First-principles data

According to TASK, the (001) face of NiWO4 (space group P2_1/c, No. 14) (film 10.0 angstroms in thickness) has an ionisation energy of 6.39 eV.

According to DFT-r2SCAN, Pb substituting for Sn (next to 4 S and 2 Se) in a sheet of HfSn2S3Se3 (10% Pb) has an ionisation energy of 6.36 eV.